First-principles data

Compound & Symmetry & Case & Method & Remark & E_f [eV atom⁻¹] & measured \\
\hline
Co2Ni2Si3Ge & Pm & 1 + 1 superlattice & PBEsol & doubtful: it includes the strain energy of another functional's geometry & -0.53 & - \\
tetragonal BInP2 & P-4m2 & - & PBE & - & 0.06 & - \\
BiSbTe3 & - & 2D sheet & r²SCAN & doubtful: it includes the strain energy of another functional's geometry & -0.18 & - \\
Cs2IBr & Pmmm & 3 + 3 superlattice & PBEsol & - & -1.81 & - \\
tetragonal Bi2Zn & I4/mmm & - & PBEsol & - & 0.15 & - \\
tetragonal ordered Mg2Si0.5Ge0.5 & P4/nmm & 2/2 superlattice & r²SCAN & - & -0.28 & - \\
CaCl2 & - & 2D sheet & PBE+D3(BJ) & - & -2.51 & - \\
monoclinic HfZrTi2Si4 & Pm & 1/1 superlattice & PBEsol & - & -0.88 & - \\
CoO2 & - & 2D sheet & rev-vdW-DF2 & - & -1.00 & - \\
monoclinic ZrCl4 & P2/c & - & LDA & doubtful: it includes the strain energy of another functional's geometry & -2.01 & formation enthalpy = -233 kcal/mol (298 K) \\
HfZrH4 & R-3m & - & AM05 & doubtful: it includes the strain energy of another functional's geometry & -0.55 & - \\
HfZr3C4 & Cmmm & - & BLYP & doubtful: it includes the strain energy of another functional's geometry & -1.06 & - \\